Formula & Space group & Case & Functional & Remark & Result \\
\hline
CuAuSn & I4/mmm & (101) top surface, current along [010], single crystal with fully diffuse surfaces & r2SCAN + a Boltzmann size-effect model & not checked against measurements; its bulk resistivity comes from a calculation that missed its lab check & resistivity of a 5 nm wide square wire at 295 K 28.5 micro-ohm cm; resistivity of a 10 nm wide square wire at 295 K 18.5 micro-ohm cm; resistivity of a 20 nm wide square wire at 295 K 13.6 micro-ohm cm \\
alpha-Al$_{2}$O$_{3}$ & - & Ir$_{Al}$, most favourable atomic arrangement for each defect charge & DD-r2SCAN & not checked against measurements & relaxation volume in charge state +1 with the Fermi level at the valence band maximum 6.6 Å^3; ΔV$_{rel}$ (q = +1, E$_{F}$ = E$_{C}$) 14.7 Å^3 \\
gaseous TeO(OH) & - & name: hydroxooxotellurium & binary-encounter-Bethe (BEB) theory on Hartree-Fock orbitals with an ωB97M-V threshold & not checked against measurements & total ionization cross section at an incident electron energy of 70 eV 7.14 Å²; total ionization cross section at an incident electron energy of 100 eV 7.08 Å²; total ionization cross section at an incident electron energy of 200 eV 5.78 Å²; total ionization cross section at an incident electron energy of 500 eV 3.48 Å²; total ionization cross section at an incident electron energy of 1000 eV 2.13 Å² \\
anatase TiO$_{2}$:Y,P (1 Y and 1 P at Ti sites, 8-formula-unit cell) & - & T = 0 K, single domain, strain fixed at the zero-stress geometry, most favorable configuration found, SG Cm, ideal anatase cell axes, a ≤ b & PBEsol & the same calculation in r2SCAN+rVV10 missed its lab check; the anatase cell is partly reconstructed & average static dielectric constant 26.3; static dielectric constant along a 26.5; static relative permittivity along the b axis 36.3; static permittivity ε$_{c}$ 15.9 \\
formation of SiH$_{3}$CH$_{2}$ and H$_{2}$O from SiH$_{3}$CH$_{3}$ and OH via gas-phase abstraction & - & - & transition-state theory with Eckart tunneling on r2SCAN-D4//ωB97X-D3(BJ) & - & log10 of the bimolecular rate constant in cm³/(molecule·s) at 100 °C (high-pressure limit) -9.4; log10 of the bimolecular rate constant in cm³/(molecule·s) at 200 °C (high-pressure limit) -9.7; log10 of the bimolecular rate constant in cm³/(molecule·s) at 300 °C (high-pressure limit) -9.9; log10 of the bimolecular rate constant in cm³/(molecule·s) at 400 °C (high-pressure limit) -10.0 \\
gas-phase dissociative electron attachment e⁻ + IrCp(C2Me2) → Ir(C2Me2) + Cp⁻ & - & C2Me2: 2-butyne & r2SCAN-D4//ωB97X-D3(BJ) & not checked against measurements & thermodynamic threshold (T = 0 K) 3.02 eV \\
gas-phase reaction Sn(OEt)4 + NH3 → Sn(NH2)(OEt)3 + EtOH & - & - & ωB97M-V//PBE0-D3(BJ) & not checked against measurements & heat of reaction at 298 K (ΔH, negative if exothermic) 23.2 kJ/mol; ΔG$_{r}$ at 298 K and 1 bar 12 kJ/mol; ΔG$_{r}$ at 500 K and 1 bar 2 kJ/mol; ΔG$_{r}$ at 700 K and 1 bar -9 kJ/mol \\
Σ67 (337)[1-10] symmetric tilt grain boundary in rock-salt TiC & - & - & RPBE & not checked against measurements & grain-boundary energy, γ$_{GB}$ 1.818 J m-2 \\
amorphous In-Zn mixed oxide with a molar In-to-Zn ratio of 5:1 & - & In atom (neighbours O at 2.09, 2.14, 2.14, 2.14 and 2.15 Å; nearest metal In at 3.13 Å; 5.09 Å from the defect) at an O vacancy (charge +1; the missing O was bonded to 3 In; nearest metals In at 1.9 Å, In at 2.0 Å, In at 2.1 Å, In at 3.5 Å and In at 3.8 Å) & HSE06 on r2SCAN geometries & not checked against measurements; a learned potential made the glass; it may ionize in a larger cell; this method's Ga and In couplings were 30 to 70% too small in two measured radicals; the isotropic part lacks core polarization; this form is never the stable one in HSE06 & isotropic hyperfine constant A$_{iso}$ of ¹¹⁵In 126 MHz; principal ¹¹⁵In hyperfine coupling constant of least magnitude 124 MHz; ¹¹⁵In hyperfine interaction along the principal axis of second-strongest coupling 125 MHz; largest-magnitude principal value of the ¹¹⁵In hyperfine tensor 130 MHz \\
amorphous InGaZnO_x (In/Ga/Zn molar ratio 1/4/1) & - & O atom (bonded to 1 In and 2 Ga at 1.90 to 2.14 Å), no defects, quench #2 & LAK on r2SCAN geometries & such values missed their lab check; a learned potential made the glass & electric quadrupole coupling constant C_Q of the O-17 nucleus 3.33 MHz \\
hydroxylated monoclinic ZrO$_{2}$ (-111) surface with a bridging OH density of 4.5 nm⁻² & - & reaction SiMe2(NMe2)2 → SiMe2(NMe2)* + NMe2* (SiMe2(NMe2)2 = bis(dimethylamino)dimethylsilane), supercell area 1.33 nm², p$_{gas}$ = 10 Pa & transition-state theory on rev-vdW-DF2//r2SCAN+rVV10 & this method missed its lab check on sticking probabilities; a lower path may exist; includes a rearrangement of the surface; the product can fall back, so it assumes a further step that takes 1 s; with estimated vibrations & log10 of the site-normalized net reaction rate in s⁻¹ at 150 °C, with competing channels neglected -9.5; log10 of the site-normalized net reaction rate in s⁻¹ at 250 °C, with competing channels neglected -8.5; log10 of the site-normalized net reaction rate in s⁻¹ at 350 °C, with competing channels neglected -9.4; log10 of the site-normalized net reaction rate in s⁻¹ at 450 °C, with competing channels neglected -10.4 \\
bare TiN (100) substrate & - & surface N atom (bonded to 5 Ti, and to Ta of the adsorbate; 0.2 Å above the adsorbate-free surface's top heavy atom) beside intact adsorbed Ta(NMe2)5, surface coverage 0.86 nm⁻² & RPBE ΔSCF on r2SCAN+rVV10 geometries & its lab check passed, but had no case like this & N 1s core-level binding energy relative to E$_{F}$ (calibrated against one experimental peak) 397.59 eV; N 1s CLS relative to the substrate component 0.38 eV \\
C2 adsorbed on the (110) facet of Al$_{3}$Ta with Al as the terminating layer & - & - & rev-vdW-DF2 & - & minimum adsorbate–surface C–Al distance 2.05 Å; minimum adsorbate–surface C–Ta distance 2.34 Å; intra-adsorbate C–C bond length 1.39 Å \\
OH-covered monoclinic HfO$_{2}$(-111) (2.3 terminal OH nm⁻², 2.3 bridging OH nm⁻²) & - & band of the antisymmetric Hf-O stretch of O bonded to two Hf (mixed with the skeletal bend at Hf bonded to seven O; one mode per cell) at the reacting site before the step (O)2HfCl2* + H2O → (O)2HfCl(OH)* + HCl (earlier: HfCl4 binds at O-H and loses Cl as HCl, then the grafted group loses Cl as HCl to another O-H), 1.3 nm² supercell & rev-vdW-DF2 & - & average length of the stretching bonds 1.926 Å \\
fragmentation of an isolated ReO$_{2}$(OH) molecule into ReO$_{2}$⁻ and OH upon electron attachment & - & - & ωB97M-V//ωB97X-D3(BJ) & not checked against measurements & thermodynamic threshold (T = 0 K) 2.64 eV \\
Si at the symmetric Σ9 (221)[1-10] tilt GB in Cu (fcc) & - & taking the place of copper atoms, 1.3 solute atoms per square nanometre & PBEsol + Landauer transport & the same calculation in r2SCAN missed its lab check on pure metals' clean boundaries; may not be converged & solute-induced increase in specific grain boundary resistance 0.010 fΩ m²; area-normalized resistance 0.256 fΩ m²; average probability of electron reflection 22.6 %; specific Landauer conductance (per unit area) 0.8825 ×10¹⁵ S/m² \\